Simulation summary

Formula	System	Theory	Remark	Theoretical E$_{gap}$ [eV]
bulk polar (Pca21) Hf0.5Zr0.5O2	ordered alloy, at -2% biaxial strain in its (001) plane	HSE06 on r2SCAN+rVV10 geometries	not checked against measurements	5.76
rocksalt MgO	(111) film clamped to the lattice of TiN, space group R-3m	DD-PBE0 on r2SCAN+rVV10 geometries	not checked against measurements; functionals give different space groups	7.86